First-principles data

Calculations on a Sn-on-Ge substitution in rutile germanium dioxide (P4_2/mnm) (direction-averaged, at a neutral defect density of 1e20 cm^-3) with PBEsol (partly with r2SCAN force constants) + T-matrix and Boltzmann transport (remark: the same calculation in r2SCAN missed its lab check) yield a drop in κ_lat at T = 300 K of 13 % and a 1/κ_defective − 1/κ_pristine at 300 K of 3.4 m K/kW. Calculations on the reactant complex of the gas-phase ligand exchange MoH2Cp2 + Al(CH3)3 → MoH2(CH3)Cp + Al(CH3)2Cp (S = 0) with ωB97X-D3(BJ) yield a d(Al–C) for the bond formed by the reaction of 3.38 Å and a Mayer bond order of the new Al–C bond made by the reaction of 0.00. Calculations on interstitial H in zinc-blende aluminum arsenide (in the q = -1 charge state) with r²SCAN yield an average Bader charge of 2 As atoms 4.6 Å from the defect center of -1.94 e and a Bader atomic charge at a single Al site (distance to defect centre: 4.7 Å) of 2.00 e. With ωB97M-V//ωB97X-D3(BJ), we obtain for the gas-phase reaction e + AsF → As⁺ + F + 2e (remark: not checked against measurements; an atom's spin-orbit lowering may be too small) a 0 K thermochemical threshold energy of 13.84 eV. With r2SCAN on HSE06 geometries, we obtain for interstitial Ru in monoclinic hafnium oxide (P2_1/c) (charge -1, spin 1/2, about C1 symmetry, nucleus: O with 3 Hf at 2.06 to 2.14 Å, 2.83 Å from the atom with the most spin) (remark: this charge is never the stable one; in a test radical the isotropic part was over 25% off the all-electron value) an isotropic ¹⁷O hyperfine constant A_iso of -14.8 MHz and an axial component of the ¹⁷O hyperfine tensor, (A∥ − A_iso)/2 of -3.64 MHz. With HSE06 at r2SCAN's lattice, we obtain for a defect pair of a C interstitial and a C antisite on the Si site in 4H-silicon carbide (4H polytype, charge +1, Cs symmetry, local vibrational mode: the 2nd highest of 7) a harmonic vibrational frequency of 1146 cm-1. Calculations on single Au atom on suspended monolayer h-BN with a six-atom nanopore (one ring missing) with rev-vdW-DF2 on r2SCAN+rVV10 geometries (remark: the same calculation in r2SCAN+rVV10 missed its lab check) yield a depth of the deepest binding site below the free-atom energy (positive if bound) of 3.92 eV and an energy of the lowest-energy site referenced to the adatom on the pristine sheet of -3.55 eV. Calculations on the reaction [C5H7O2]* + MoO2Cl2 → Cl* + [C5H7O2]MoO2Cl* at a full inhibitor layer of acetylacetone (enol) (bound by Hacac + OH* → C5H7O2* + H2O; 3.0 per nm²), less one molecule per cell, on hydroxylated m-ZrO2(-111) with 4.5 bridging OH/nm² (simulation cell cross-section 1.33 nm²) with ωB97M-V//r2SCAN+rVV10 (remark: not checked against measurements; the reference layer relaxed to a lower form) yield a transition-state energy relative to the separated reactants of -0.41 eV, a ΔE‡ (from the adsorbed state) of 1.12 eV and an E(adsorbed products) − E(separated reactants) of -0.90 eV. Calculations on P on N's site in wurtzite AlN (P63mc) (charge +1, spin 1/2, about C3v symmetry, nucleus: P with 4 Al at 2.22 to 2.42 Å, part of the defect and with the most spin) with HSE yield a net spin within the atom's Voronoi cell of 0.516 electrons, a spin-up minus spin-down s occupation in the atom's PAW sphere of 0.007 electrons, an atomic p spin population ρp (PAW sphere) of 0.315 electrons and a d-orbital spin population in the atom's PAW sphere of 0.002 electrons. With optB88-vdW//r2SCAN+rVV10, we obtain for the reaction [C6H5N]H* + Hf(NMe2)4 → [C6H5N]Hf(NMe2)3* + HNMe2 (Hf(NMe2)4 = tetrakis(dimethylamido)hafnium) at a full inhibitor layer of aniline (bound by aniline + OH* → C6H6N* + H2O; 4.5 per nm²) on OH-terminated amorphous Al2O3 (7.2 OH nm⁻²) (simulation cell cross-section 1.11 nm²) (remark: not checked against measurements; from a constrained structure, not a true saddle; one patch of a glass that a learned potential made; the slab has a lower form) a transition-state energy relative to the separated reactants of 4.34 eV and a ΔE‡ (from the adsorbed state) of 5.28 eV. With HISS, we obtain for an O vacancy near the interface of amorphous HfO2 on monolayer WSe2 (2.0 Å into the amorphous HfO2 from interface 2, at a site bonded to 3 Hf, Fermi level at the VBM of monolayer WSe2, against O2 molecules) (remark: one site in one model; a lower structure may be missing; not checked against measurements) an E^f (q = +2) of 2.65 eV. Calculations on Zr2Ni2Sn (P4/mbm) (r2SCAN lattice parameters and atomic positions) with r²SCAN yield a ρλ along the a axis at constant λ of 36.1 ×10⁻¹⁶ Ω m², a product of bulk resistivity and electron mean free path for current along c, with constant mean free path of 8.04 ×10⁻¹⁶ Ω m² and a ρ0λ from the directionally averaged conductivity in the constant-mean-free-path approximation of 16.7 ×10⁻¹⁶ Ω m².